{"formula": "alpha-GaN", "case": "arsenic–lithium complex (As_N–Li_Ga), charge +1, spin 1/2, about C1 symmetry, nucleus: Ga with 4 N at 1.93 to 1.97 Å and 1 Li at 2.58 Å, 4.12 Å from the atom with the most spin", "xc": "PBEsol on HSE06 geometries", "remark": "a lower, rearranged state exists", "⁶⁹Ga quadrupolar coupling constant C_Q [MHz]": 7.69, "N↑ − N↓ in the atom's Voronoi cell [electrons]": 0.004}